Computed values

| Compound | Symmetry | System | Theory | Remark | Result |
|---|---|---|---|---|---|
| α-Al2O3 (0001) (hydroxylated, bridging OH: 15.3 nm⁻²) | - | F atom (bonded to C; one of 3 alike) of intact adsorbed CF3COOH, adsorbed at a surface density of 0.73 × 10¹⁴ per cm² | r2SCAN+rVV10 | partly dissociated, with a bond stretched by over 18% | bond length F-C 1.34 Å; height above the adsorbate-free surface's top heavy atom 5.1 Å |
| bare Si(100) slab with p(2×2) dimer buckling | - | F atom (bonded to C; one of 3 alike) of intact adsorbed CF3COOH, adsorbed at a surface density of 0.85 × 10¹⁴ per cm² | r2SCAN+rVV10 | at best metastable, as a reacted form is lower | bond length F-C 1.34 Å; height above the adsorbate-free surface's top heavy atom 2.6 Å |
| bare (110) face of RuAl | - | F atom (bonded to C; one of 3 alike) of intact adsorbed CF3COOH, adsorbed at a surface density of 1.00 × 10¹⁴ per cm² | r2SCAN+rVV10 | - | bond length F-C 1.34 Å; height above the adsorbate-free surface's top heavy atom 3.4 Å |
| 4H-silicon carbide | No. 186 | interstitial F paired with interstitial F, polytype 4H, defect charge 0, local symmetry C1 | RPBE at r2SCAN's lattice | - | bond length F-C (at the defect) 1.591 Å; mean distance from F to 2 Si neighbours (for the defect's F nearest to Si) 1.866 Å |
| β-Si3N4(0001) (6.0 NH2/nm², 6.0 NH/nm²) | - | F atom (in C5HF6O2, which has no bond to the surface; bonded to C; one of 6 alike) of reacted hexafluoroacetylacetone (enol) (split into C5HF6O2 (with no bond to the surface) and H (on N)), adsorbed at a surface density of 0.67 × 10¹⁴ per cm² | r2SCAN+rVV10 | other products may be lower | bond length F-C 1.34 Å; height above the adsorbate-free surface's top heavy atom 3.4 Å |
| gaseous carbon tetrafluoride (CF4) | - | F atom (bonded to C; one of 4 alike), isolated gas-phase molecule | r2SCAN+rVV10 | - | bond length F-C 1.32 Å |
| bare, unpassivated (101) surface of the anatase polymorph of TiO2 | - | F atom (in C5HF6O2; bonded to C; one of 6 alike) of reacted hexafluoroacetylacetone (enol) (split into C5HF6O2 (on Ti) and H (on O)), adsorbed at a surface density of 0.86 × 10¹⁴ per cm² | r2SCAN+rVV10 | other products may be lower | bond length F-C 1.35 Å; height above the adsorbate-free surface's top heavy atom 4.2 Å |
| bare (100) face of MgO | - | F atom (bonded to C, and to Mg of the surface; one of 2 alike) of intact adsorbed CF2, adsorbed at a surface density of 0.71 × 10¹⁴ per cm² | r2SCAN+rVV10 | at best metastable, as a reacted form is lower | bond length F-C 1.45 Å; bond length F-Mg (to the surface) 2.22 Å; height above the adsorbate-free surface's top heavy atom 2.0 Å |
| α-quartz SiO2(0001) surface at a geminal hydroxyl coverage of 9.7 nm⁻² | - | F atom (in CF2; bonded to C; one of 2 alike) of reacted CF2 (turned into CHF2O (with OH from the slab, on Si)), adsorbed at a surface density of 0.70 × 10¹⁴ per cm² | r2SCAN+rVV10 | other products may be lower | bond length F-C 1.39 Å; height above the adsorbate-free surface's top heavy atom 1.3 Å |
| Ir(111) with one fcc-bound O atom per four top-layer Ir atoms (2×2 periodicity) | - | F atom (in C2F3O2; bonded to C; one of 3 alike) of reacted CF3COOH (split into C2F3O2 (on Ir) and H (on O)), adsorbed at a surface density of 0.98 × 10¹⁴ per cm² | r2SCAN+rVV10 | other products may be lower | bond length F-C 1.34 Å; height above the adsorbate-free surface's top heavy atom 3.3 Å |
| pristine Rh(111) | - | F atom (bonded to C) of intact adsorbed CF, adsorbed at a surface density of 1.01 × 10¹⁴ per cm² | r2SCAN+rVV10 | - | bond length F-C 1.32 Å; height above the adsorbate-free surface's top heavy atom 2.6 Å |
| hydroxylated monoclinic HfO2(-111), with 2.3 terminal OH and 2.3 bridging OH per nm² | - | F atom (in C5HF6O2; bonded to C; one of 6 alike) of reacted hexafluoroacetylacetone (enol) (split into C5HF6O2 (on Hf) and H (on O)), coverage 0.76 per nm² | r2SCAN+rVV10 | other products may be lower | bond length F-C 1.34 Å; height above the adsorbate-free surface's top heavy atom 3.8 Å |
| hydroxylated monoclinic ZrO2(-111), with 4.5 bridging OH per nm² | - | F atom (in C2F3O2; bonded to C; one of 2 alike) of reacted CF3COOH (split into C2F3O2 (on Zr) and H (on O)), coverage 0.75 per nm² | r2SCAN+rVV10 | other products may be lower | bond length F-C 1.32 Å; height above the adsorbate-free surface's top heavy atom 3.0 Å |